Compound & Symmetry & System & Method & Solution energy of H on the N site [eV] & Solution energy of H on the N site at saturation [eV] & H_N defect relaxation volume ΔV$_{rel}$ [Å^3] \\
\hline
hafnium tantalum nitride HfTaN$_2$ & No. 57 & dilute-limit H incorporation & r2SCAN & 0.77 & 0.93 & 0.1 \\
gallium hafnium nitride Ga$_2$Hf$_5$N$_3$ & No. 166 & dilute-limit H incorporation & r2SCAN & 0.36 & 0.99 & 1.1 \\